* CsCaCuF6 (Imma): r2SCAN VB1–VB2 splitting in the spin channel of the VBM 0.38 eV
* orthorhombic LaAu2Zn5 (Immm, #71): r2SCAN compression modulus 91 GPa